reaction C2* → 2 C* on Mo/Si-terminated tetragonal MoSi2(110)
functional: r2SCAN+rVV10//rev-vdW-DF2
remark: the same calculation in rev-vdW-DF2 missed its lab check; a much lower path may exist
activation barrier from the adsorbed reactant: 2.24 eV

the reaction SiH3CH3* → SiH2CH3* + H* on Co/Si-terminated CoSi(100) precovered with 1.9 (EtCp) per nm², 1.56 nm² cell
functional: optB88-vdW//rev-vdW-DF2
remark: the same calculation in rev-vdW-DF2 missed its lab check on clean surfaces' barriers; it may split as it lands
activation barrier from the adsorbed reactant: 0.20 eV

CH2CH2I* → C2H4* + I* on Pt(111)
functional: rev-vdW-DF2
remark: this method missed its lab check
activation barrier from the adsorbed reactant: 0.06 eV

reaction MoCp(CO)2(NO)* → MoCp(CO)2* + NO* on Mo(110) precovered with 6.8 O per nm², 1.75 nm² cell
functional: optB88-vdW//rev-vdW-DF2
remark: the same calculation in rev-vdW-DF2 missed its lab check on clean surfaces' barriers; an adsorbed state may be short-lived; only an estimate, as no saddle converged
activation barrier from the adsorbed reactant: 1.03 eV

the reaction CH3CH2I* → C2H5* + I* on Rh(111) precovered with 3.0 PF3 per nm², 1.01 nm² cell
functional: r2SCAN+rVV10//rev-vdW-DF2
remark: the same calculation in rev-vdW-DF2 missed its lab check on clean surfaces' barriers; the slab's lower magnetic state isn't used
activation barrier from the adsorbed reactant: 0.55 eV
reverse activation barrier from the separately adsorbed products: 1.92 eV
energy of the transition state less that on the clean surface, both relative to the gas: 0.08 eV

dissociation of adsorbed C2H4 into 2 adsorbed CH2 on the Al/Ru-terminated RuAl(110) surface
functional: rev-vdW-DF2
remark: this method missed its lab check
activation barrier from the adsorbed reactant: 1.24 eV
energy of the transition state relative to the gas-phase reactant: -0.13 eV

IrF3* → IrF2* + F* on Ir(100)
functional: RPBE//rev-vdW-DF2
remark: further bonds break past the saddle
activation barrier from the adsorbed reactant: 0.35 eV

the reaction CCHCHC* → CHCHC* + C* on Ru(0001) precovered with 9.8 O per nm², 1.02 nm² cell
functional: rev-vdW-DF2
remark: this method missed its lab check on clean surfaces' barriers; the barrier may be too high, as the path starts above the reactants' lowest state
activation barrier from the adsorbed reactant: 2.26 eV
reverse activation barrier from the separately adsorbed products: 0.87 eV
energy of the transition state less that on the clean surface, both relative to the gas: 2.47 eV

reaction Ti(N(CH3)2)4* → Ti(CH3NCH2)(N(CH3)2)3* + H* on Si/Ti-terminated C54-TiSi2(131) (axes a < b < c)
functional: rev-vdW-DF2
remark: this method missed its lab check
activation barrier from the adsorbed reactant: 0.91 eV
energy of the transition state relative to the gas-phase reactant: -1.93 eV

the reaction CH3CH(CH3)NCCH2* → CH3C(CH3)NCCH2* + H* on Al/Cu-terminated η2-CuAl(001) (axes b < c < a)
functional: optB88-vdW//rev-vdW-DF2
remark: the same calculation in rev-vdW-DF2 missed its lab check
activation barrier from the adsorbed reactant: 0.91 eV
energy of the transition state relative to the gas-phase reactant: -1.95 eV

MoOCl4(a) → MoCl4(a) + O(a) on Si-terminated Mo3Si(110) predosed to a coverage of 14.8 H atoms/nm², 1.35 nm² cell
functional: rev-vdW-DF2
remark: this method missed its lab check on clean surfaces' barriers; the layer rearranges into a higher form than its reference, and a lower one may exist; it may split as it lands; the saddle has no imaginary mode on a rigid slab; the saddle is mainly another motion than the bond's breaking
activation barrier from the adsorbed reactant: 0.70 eV

CH2CH(ads) → CH2C(ads) + H(ads) on Ti5Si3(0001) with mixed Si/Ti termination
functional: RPBE//rev-vdW-DF2
remark: the program warned about an electronic state
activation barrier from the adsorbed reactant: 0.66 eV